At the DFT (r2SCAN) level, Ba3Sc4F18 in R3 (no spin) shows a formation enthalpy of -4.23 eV atom⁻¹. Experimentally, O4 Pb1 W1 (I41/a) has a formation enthalpy of -1121 kJ/mol (298 K). At the hybrid DFT (HSE06) level, O4 Pb1 W1 in Cmc2₁ shows a formation enthalpy of -1.81 eV atom⁻¹. When Cl2 Pd1 (phase not stated) is measured, the formation enthalpy is -172 kJ/mol. According to r2SCAN+rVV10, Cl2 Pd1 in C2/m (NM calculation) has a formation enthalpy of -0.67 eV atom⁻¹. At the DFT (PBE) level, Br1 La4 Pb2 in I4̄2d shows a mean atomic volume of 33.3 A^3/atom. According to the RPA on formation and cohesion (on PBE's orbitals), γ-ZrNiH₃ has an energy of formation from the elements within the RPA of -0.40 eV atom⁻¹ and an E_coh (RPA) of 3.77 eV atom⁻¹. According to r2SCAN+U+rVV10, Ge3 Mn2 O8 in C2/m has a ρ_calc of 5.47 g/cm^3 and an energy relative to competing phases of 11 meV per atom. According to DFT (r2SCAN), Nb5Al4C5N4 in R3m has a shear modulus of 160 GPa and a Young's modulus E of 398 GPa. At the DFT (PBE) level, HfIrGe in Pnma shows a magnetic moment per atom of 0.00 μ_B/atom. At the DFT (PBE) level, spinel CdAl₂O₄ shows a ρ_calc of 5.05 g/cm^3, an energy relative to competing phases of 17 meV per atom and a cohesive energy of 5.28 eV atom⁻¹. According to DFT (PBE), Cs1 Pt1 Tl1 in F4̄3m has a ρ_calc of 7.95 g/cm^3, an energy relative to competing phases of 116 meV per atom, a cohesive energy of 2.73 eV atom⁻¹ and a density of states at the Fermi energy of 0.56 per eV per atom. At the r2SCAN+rVV10 fit to orders, mean field level, Br2 Co5 S4 in P4̄m2 (transition: Néel) shows a T_N^MF (total-energy mapping) of 587 K. According to HSE06+D3, Cu1 Li1 O2 in C2/m has a formation enthalpy of -1.09 eV atom⁻¹. According to hybrid DFT (HSE06), Br5 Cs2 Mn1 in P4/mmm has a HSE06 band gap of 1.54 eV. At the r2SCAN+rVV10 level, Cs2LiInCl6 in P-3m1 shows a magnetic moment per atom of 0.00 μ_B/atom. According to DFT (PBE), calcite-type LuBO₃ has a formation enthalpy of -3.05 eV atom⁻¹. At the r2SCAN+U level, Fe1 O3 Rb2 in Cmcm (remark: the magnetic order is undecided) shows a maximum local magnetic moment of 3.14 Bohr magnetons, a saturation magnetisation μ_0M_s of 0.39 T and a FM stabilisation energy against the most favourable competing order of 0.0 meV per magnetic atom.